First-principles data

As2Sb2Br3Cl3I6, two-dimensional (2D) nanosheet
functional: MS2
remark: doubtful: it includes the strain energy of another functional's geometry
mixing enthalpy ΔH_mix with respect to AsSbCl3I3 and AsSbBr3I3 in the same 2D structure: 1.329 meV atom⁻¹

As2Sb2Br5ClI6, two-dimensional (2D) nanosheet
functional: SevenNet-l3i5 (machine-learned potential)
mixing enthalpy ΔH_mix with respect to AsSbCl3I3 and AsSbBr3I3 in the same 2D structure: 0.232 meV atom⁻¹